GGA-PBEsol predicts that molybdenum gallium oxide (MoGaO₃) (space group C2/c) (remark: not the ground state) has a Hill-averaged shear modulus GH of 38.94 GPa, a VRH-averaged elastic modulus E of 107.8 GPa, a highest spin moment of any atom of 1.861 μ_B, a Poisson's ratio (Hill) of 0.384, an aggregate compressional wave velocity VP of 6.120 km/s and a transverse elastic wave velocity in the polycrystal of 2.652 km/s.

PET-MAD-S 1.6 (machine-learned potential) predicts that the (11-20) surface of FrZnBi (space group P-6m2) (11.7 Å film) has a surface energy γ of 0.30 J/m2.

DFT-LDA predicts that a (100) slab of potassium silver vanadium oxide (KAg₂VO₄) (space group I4̄2m) (film thickness 5.8 Å) has an E_vac − E_CBM of 4.41 eV.

BEEF-vdW predicts that a lithium dopant on a copper site (Li(Cu)) (site 2 of 3) in intermetallic Y₆CoCu₅ (space group C2/m) (1 in every 10 substituted) has a ΔE_sub of 0.66 eV.

DFT-LDA gives the (001) surface of NaH (space group Fm-3m) (11.9 Å film) a calculated smallest valence-to-conduction band gap at the same k-point of 4.002 eV.

SevenNet-l3i5 (machine-learned potential) predicts that As substituting for P in AgZnPS4 (space group I-4) (1 in 5) has a ΔE_sub of 0.94 eV.

r2SCAN+rVV10 predicts that a neutral Sc vacancy in Sc2IrCo (space group Fm-3m) (32-atom cell, from the pure elements) has an energy of formation of 4.95 eV.

HSE06 hybrid DFT gives a (112̄0) slab of cadmium zinc oxide (Cd₄ZnO₅) (space group R3m) (film thickness 3.5 Å) a valence band maximum below the vacuum level of 6.02 eV.

GGA-PBEsol predicts that a (100)-oriented orthorhombic TiLaO₃ surface (space group Pnma) (film thickness 8.4 Å) (remark: doubtful: this method may have relaxed the cell to another structure than the given one) has a N(E) within ~0.2 eV of EF of 0.481 states/eV per atom.

PET-OMat-S (machine-learned potential) gives Al₂HgCd₃Ag₂S₈ (space group Pm) an average volume per atom of 24.1 Å³/atom.

GGA-PBEsol gives intermetallic Mg₄YPt₂ (space group P4₂/mnm) a N(E) within ~0.4 eV of EF of 0.533 states/eV per atom.

r2SCAN meta-GGA predicts that As substituting for S in CsCu3S2 (space group P-3m1) (1 in 12) has a lattice constant a of 5.276 Å, a length of lattice vector c of 6.844 Å, a ⟨dNN⟩ (dopant site, 3-fold coordination) of 2.282 Å and a relative change in mean atomic volume of 0.727 %.

r2SCAN+D3(BJ) predicts that neutral antisite tin on the titanium sublattice (Sn(Ti)) in hafnium titanium tin sulfide (HfTiSnS₆) (space group P3m1) (periodic cell with 36 atoms) has an average nearest-neighbor outward relaxation at the defect site of 0.093 Å and a maximum displacement of a host atom from its unrelaxed position of 0.111 Å.

BEEF-vdW gives the (010) surface of TaNbMo2 (space group Cmm2) (6.9 Å film) a N(E) within ~0.2 eV of EF of 1.039 states/eV per atom.

r2SCAN meta-GGA gives a neutral I vacancy (site 2 of 2) in Sn3Br2I4 (space group P-3m1) (36-atom cell, from the pure elements) (remark: doubtful: it includes the strain energy of another functional's geometry) an energy of formation of 2.39 eV.

r2SCAN+D4 gives a (100)-oriented Fr₄OCl₂ surface (space group I4/mmm) (film thickness 11.6 Å) a valence band maximum below the vacuum level of 2.07 eV.

EAM (force field) gives intermetallic TaW₃Mo₈ (space group Immm) a lowest zone-center optical phonon frequency (negative if imaginary) of 125.0 cm^-1.

GGA-PBEsol gives neutral antisite nickel on the tungsten sublattice (Ni(W)) in intermetallic Ti₂WNi (space group Fm3̄m) (periodic cell with 32 atoms) a N(E) within ~0.4 eV of EF of 0.774 states/eV per atom.

r2SCAN meta-GGA gives iron germanide (Fe₉Ge) (space group C2/m) an average volume per atom of 11.8 Å³/atom.

r2SCAN+SOC predicts that a (100)-oriented intermetallic BaPtAuBi₂ surface (space group P2₁/m) (film thickness 10.0 Å) (remark: doubtful: it includes the strain energy of another functional's geometry) has a surface energy γ of 0.54 J/m2.

BEEF-vdW gives Zr substituting for Hf (14-fold site) in Hf4O (space group C2/c) (1 in 24) a ΔE_sub of -0.03 eV.

GGA-PBEsol predicts that TiAg4 (space group Immm) (remark: doubtful: it relaxed to a cell whose proportions differ from the given one's by over 8%) has a N(E) within ~0.4 eV of EF of 0.555 states/eV per atom, a Hill-averaged shear modulus GH of 43.03 GPa, a VRH-averaged elastic modulus E of 115.9 GPa, a Poisson's ratio (Hill) of 0.347, an aggregate compressional wave velocity VP of 4.355 km/s and a transverse elastic wave velocity in the polycrystal of 2.107 km/s.

vdW-DF gives a sheet of In2Sb4Te9 (space group Cm) (1 layer) (remark: doubtful: it includes the strain energy of another functional's geometry) a formation enthalpy of -0.05 eV/atom.

r2SCAN meta-GGA gives a cadmium dopant on a gallium site (Cd(Ga)) (site 1 of 5) in Ga₅InP₂As₄ (space group Pmm2) (1 in every 10 substituted) a lattice constant a of 4.020 Å, a unit-cell parameter b of 4.016 Å, a length of lattice vector c of 17.21 Å, a ⟨dNN⟩ (dopant site, 4-fold coordination) of 2.537 Å and a relative change in mean atomic volume of 1.700 %.